- α-cristobalite SiO2(101) with 4.9 single silanols per nm², after replacing 0.6 OH per nm² by Cl, reaction OH(surface) + 1/2 Cl2(g) → Cl(surface) + 1/2 O2(g) + 1/2 H2(g), 1.63 nm² cell: r²SCAN+rVV10 (remark: not checked against measurements) mean reaction energy (from zero up to this coverage) 1.69 eV
- amorphous phase of MgSiO3, reaction Si-O + H2O → Si-OH + H-O of one molecule with one Si-O bond, at one 1.55 Å bond picked for a low transition state, with the attacked Si bonded to 4 O, and the leaving O to 1 Si and 1 Mg at an angle of 151° to the bond, before the molecule comes: r²SCAN+rVV10 (remark: a learned potential made the glass) Bader charge of the attacked Si 3.22 e, Bader charge of the leaving O -1.61 e
- amorphous Al2O3 on amorphous InGaZnO4, O atom (bonded to 3 Al at 1.75 to 2.02 Å; 2.8 Å from the defect's centre; 3.1 Å into the amorphous Al2O3 from the interface) at an O vacancy (charge 0; 2.0 Å into the amorphous Al2O3 from the interface) in a stack: hybrid DFT (HSE06) (remark: one small model of the interface; includes a wider rearrangement of the stack) intrinsic-atomic-orbital (IAO) charge of O (ground state) -0.90 e
- polar orthorhombic (Pca21) ZrO2 with La on 6.25% of the cation sites, compensating vacancies on 1.56% of the O sites and uncompensated vacancies on 3.12% of the O sites, stress-free, one quasi-random Zr30La2O61 cell, single domain, axis 1 the long one and 3 along the polarization as counted from fluorite: DFT (r2SCAN) (remark: not checked against measurements; the gap is narrow, which makes responses unsure) elastic constant C44 80 GPa, elastic constant C55 71 GPa, elastic constant C66 101 GPa
- the reactant complex of the gas-phase reaction CH3CH2OH + Si(OH)(OSiH3)3 → H2O + Si(OSiH3)3(OCH2CH3), singlet; second reactant: a molecular model of a lone silanol; surface modeled: silica: ωB97X-D3(BJ) Si-O distance (bond that the reaction forms) 3.62 Å, Si-O Mayer bond order (bond that the reaction forms) 0.00
- fluorinated monoclinic HfO2(-111), with 18.3 F per nm², ligand transfer F* + BCl3 → Cl* + BFCl2, which hands Cl to a top Hf atom (originally bonded to 5 F and 3 O; already with 1 Cl in place of as many F), 1.31 nm² cell: HSE06-D3(BJ)//r²SCAN+rVV10 (remark: not checked against measurements; the starting surface has a lower form; the surface is metastable, as it has a lower form) adsorption energy before reaction (negative if bound) -0.50 eV
- low-density amorphous InGaZnO4 (5.24 g/cm³), O atom (bonded to 2 In, 1 Ga and 1 Zn; 2.65 Å from the defect) at an O vacancy holding one H (charge -1; as H on metal; the missing O was bonded to 2 In and 2 Zn; nearest metals In at 1.7 Å, Zn at 1.8 Å, In at 2.1 Å, Zn at 2.3 Å and Ga at 3.4 Å): LAK on r²SCAN geometries (remark: such values missed their lab check; a learned potential made the glass; it may ionize in a larger cell; metals trap two of the electrons, and in HSE06 such forms are almost never as stable as charge +1; the sign means little, as η is near 1) quadrupole coupling C_Q of ¹⁷O 1.88 MHz
- SiO2 on Si(001), model 2, Si dangling bond (backed by three Si, a centre of the Pb family) near the interface, 1.2 Å into the Si from interface 2, total charge 0, reaction: Si-H + HF → Si-F + H2: DFT (r2SCAN) (remark: one path at one site in one model; not checked against measurements) forward barrier 1.57 eV
- surface dissociation step CH3N(CH3)CHCH2* + * → CH3N(CH3)CCH2* + H* on Al/Ni-terminated NiAl(110): rev-vdW-DF2 (remark: not checked against measurements) reaction energy (each species adsorbed separately) 0.07 eV
- pseudomorphic Hf on single-layer MoS2: rev-vdW-DF2 (remark: the same calculation in r2SCAN+rVV10 missed its lab check on wetting) energy per atom to add monolayer 1 from the unstrained bulk metal (negative if it wets) 0.95 eV, energy per atom to add monolayer 2 from the unstrained bulk metal -0.25 eV, energy per atom to add monolayer 3 from the unstrained bulk metal 0.02 eV, change in surface energy from the first monolayer, against the bulk metal 1.76 J/m², binding energy per atom of the first monolayer against free atoms (positive if bound) 5.53 eV
- amorphous phase of GeS2, reaction Ge-S + HF → Ge-F + H-S of one molecule with one Ge-S bond, one typical scissile bond of 2.27 Å in the bare host, first coordination shell of the Ge to be attacked: 4 S, of the leaving S: 2 Ge subtending 82°: r²SCAN+rVV10 (remark: a learned potential made the glass) Bader charge of the attacked Ge 1.38 e, Bader charge of the leaving S -0.74 e
- SiHCH3 adsorbed on Si-terminated PtSi(011) (axes b < a < c): rev-vdW-DF2 (remark: this method missed its lab check) formation energy (against CH4(g), SiH4(g) and H2(g)) -0.38 eV
- the gas-phase dissociative electron attachment e⁻ + CHF=CF → C2HF⁻ + F, parent molecule: 1,2-difluorovinyl radical: PBE0-D3(BJ)//ωB97X-D3(BJ) (remark: not checked against measurements) thermochemical threshold energy at 0 K 2.74 eV
- adsorbed MoO2(C2H4)Br on Mo(110): rev-vdW-DF2 (remark: this method missed its lab check) formation energy (against Mo(s), HBr(g), CH4(g), H2O(g) and H2(g)) -3.19 eV
- c-elemental silicon, manganese on a lattice site (Mn_Si), spin-polarized, total moment 4 μB at charge state -1 and 5 μB at charge state -2: DFT (r2SCAN) (remark: one charge would lose its carrier to a band) mass-weighted displacement ΔQ between the charge states (-1/-2) 1.45 amu^½ Å, largest displacement of an atom between the charge states (-1/-2) 0.08 Å
- α-AlF3(01-12) with one extra AlF3 formula unit, reaction Al(hfac)* + F* + Hhfac(g) → Al(hfac)2* + HF(g) at the added Al atom (originally bonded to 5 F), 1.92 nm² surface cell: ωB97M-V//r²SCAN+rVV10 (remark: not checked against measurements; a state may be metastable; crowded by its periodic images) reaction energy of the ligand's uptake -0.90 eV
- TiN(100) surface carrying 1.4 adsorbed chlorine atoms per nm², with no adsorbates beforehand, removal of one surface atom as TiCl(g), 0.71 nm² surface cell: RPBE//r²SCAN+rVV10 (remark: not checked against measurements; an upper bound) removal energy (at the easiest site found, with any ligands taken from the surface) 6.90 eV
- tetragonal (P42/nmc) ZrO2 with La on 6.25% of the cation sites and F on 3.12% of the anion sites, stress-free, one quasi-random Zr30La2O62F2 cell: DFT (PBEsol) (remark: not checked against measurements) calculated band gap (counting any defect levels) 4.0 eV
- the gas-phase reaction Fe(CO)4(NH3) → Fe(CO)3(NH3) + CO: ωB97M(2)//PBE0-D3(BJ) (remark: this method missed its lab check; far from the other functionals; a ground state's spin is unsure) bond dissociation enthalpy at 298 K 212.5 kJ/mol
- an isolated pair of neutral Cl and Br atoms, lowest electronic state found, classical scattering by the repulsive part of the potential, Cl striking Br at rest, by laboratory energy: scalar-relativistic r²SCAN (remark: not checked against measurements) nuclear stopping cross section (at 144 eV) 239 eV Å², nuclear stopping cross section (at 433 eV) 425 eV Å², nuclear stopping cross section (at 1444 eV) 683 eV Å², nuclear stopping cross section (at 4331 eV) 981 eV Å²
- an isolated pair of neutral Se and Sr atoms, lowest electronic state found, relative to the separate atoms: scalar-relativistic ωB97M-V (remark: not checked against measurements) interaction energy (0.3 Å apart) 8259.9 eV, interaction energy (0.35 Å apart) 5588.1 eV, interaction energy (0.4 Å apart) 3872.5 eV, interaction energy (0.45 Å apart) 2772.9 eV, interaction energy (0.5 Å apart) 2058.9 eV, interaction energy (0.6 Å apart) 1127.8 eV
- adsorbed Ru(CO)4 on the Ru/Si-terminated (110) surface of CsCl-type RuSi: RPBE//rev-vdW-DF2 (remark: the same calculation in rev-vdW-DF2 missed its lab check) adsorption energy (negative if bound) -1.85 eV, formation energy (against Ru(s), CH4(g), H2O(g) and H2(g)) 7.00 eV
- hydroxyl-terminated α-Al2O3(0001), 15.3 bridging OH per nm², reaction O-H* + Hf(OMe)4 → O-Hf(OMe)3* + MeOH (first ligand exchange), 1.37 nm² surface cell: rev-vdW-DF2//r²SCAN+rVV10 (remark: not checked against measurements) adsorption energy before reaction (negative if bound) -1.71 eV, reaction energy (from the separated reactants to the separated products) -1.33 eV, reaction energy (from the separated reactants to the separated products, at the best site found) -1.41 eV, reaction energy (from the separated reactants to the adsorbed products, before desorption) -2.01 eV, desorption energy of the gaseous product 0.67 eV
- AlAu2Zr3 in Fd-3m, cubic, structure optimized with r2SCAN: HSE06 + Boltzmann transport with a constant mean free path (remark: not checked against measurements) transverse orbital magnetoresistance Δρ/ρ (averaged over three axes, with field times mean free path at 100 T nm) 6.8 %, transverse orbital magnetoresistance Δρ/ρ (averaged over three axes, with field times mean free path at 1000 T nm) 130 %, longitudinal orbital magnetoresistance Δρ/ρ (averaged over three axes, with field times mean free path at 100 T nm) 4.4 %, longitudinal orbital magnetoresistance Δρ/ρ (averaged over three axes, with field times mean free path at 1000 T nm) 51 %
- aqueous cleavage of the Si-O bond of Si(OH)2-O in the ring Si(OH)2O(SiH2O) (a cluster model of strained SiO2) by water (helped by H3PO4), with 3 extra explicit water molecules and 1 M etchant, via an associative route: PBE0-D3(BJ)/SMD//B3LYP-D4 (remark: this method missed its lab check; the change with temperature is unreliable) log10 of the Eyring rate per bond in s⁻¹ (80 °C, 1 mol/L of etchant) 6.1, log10 of the Eyring rate per bond in s⁻¹ (160 °C, 1 mol/L of etchant) 5.4
- wurtzite gallium mononitride in P6_3mc, hexagonal, gold substitutional on gallium (Au_Ga), spin-polarized, total moment 1 μB at charge state -1 and 0 μB at charge state -2: DD-r²SCAN (remark: such barriers missed their lab check, and real ones can be far lower) classical capture barrier from the configuration-coordinate curves (electron capture at charge -1) 0.28 eV, Marcus capture barrier (electron capture at charge -1) 0.27 eV, Marcus capture barrier (hole capture at charge -2) 1.88 eV
- Si–N bond cleavage in the silicon nitride cluster model Si(OH)3-NH2 by HF with HCl in aqueous solution, reactants plus 3 explicit H2O, preformed etchant complex conc. 1 M, associative mechanism: ωB97M-V/SMD//B3LYP-D4 (remark: this method missed its lab check) Gibbs energy of the reactant complex relative to the separated reactants (25 °C) -29.3 kJ/mol, Gibbs energy of the first transition state relative to the separated reactants (Si-F forms and H transfer, 25 °C) -15.6 kJ/mol, Gibbs energy of the intermediate relative to the separated reactants (adduct, 25 °C) -56.5 kJ/mol, Gibbs energy of the second transition state relative to the separated reactants (Si-N breaks, 25 °C) -40.3 kJ/mol, Gibbs energy of the product complex relative to the separated reactants (25 °C) -116.6 kJ/mol
- reaction Ru(cod)(CO)3(g) + 22 O3(g) → Ru(s) + 8 CO2(g) + 3 CO(g) + 22 O2(g) + 6 H2O(g), cod: 1,5-cyclooctadiene: RPBE//rev-vdW-DF2 (remark: this method missed its lab check, putting depositions too far uphill) electronic reaction energy -75.64 eV, reaction free energy with each gas at 1 bar (200 °C) -86.74 eV, reaction free energy with each gas at 1 bar (300 °C) -89.09 eV, reaction free energy with each gas at 1 bar (400 °C) -91.38 eV
- clean NiSi(010) (Pnma setting, b the shortest axis), surface Si atom (bonded to 4 Ni and Si, and to W of the adsorbate; 0.1 Å above the adsorbate-free surface's top heavy atom) beside reacted WCl6 (split into Cl4W (on Ni and Si) and 2 × Cl (on Si)), coverage 0.89 × 10¹⁴ cm⁻²: r²SCAN ΔSCF on r²SCAN+rVV10 geometries (remark: its lab check passed, but had no case like this; the thin slab distorts; the surface is metastable, as it has a lower form; other products may be lower) core-level Si 2p3/2 binding energy (from the Fermi level, calibrated to one measured line) 99.09 eV, core-level Si 2p3/2 binding-energy shift (relative to the substrate's own line) -0.48 eV, initial-state part of the Si 2p3/2 shift (relative to the substrate's own line) -0.42 eV, final-state (screening) part of the Si 2p3/2 shift (relative to the substrate's own line) -0.06 eV
- electron-impact cracking of C3F3 gas to CFCCF⁺ + F + 2e⁻, parent molecule: trifluoropropargyl radical: ωB97M-V//ωB97X-D3(BJ) (remark: not checked against measurements) thermochemical threshold energy at 0 K 13.60 eV
- gaseous SiS2, name: silicon disulfide: r²SCAN-D4//ωB97X-D3(BJ) (remark: this method's mean absolute error is over its lab check's limit) vertical ionization energy 10.14 eV
- dissociative attachment of a free electron to SbCl2 (gas phase, products SbCl⁻ and Cl): PBE0-D3(BJ)//ωB97X-D3(BJ) (remark: not checked against measurements) thermochemical threshold energy at 0 K 1.76 eV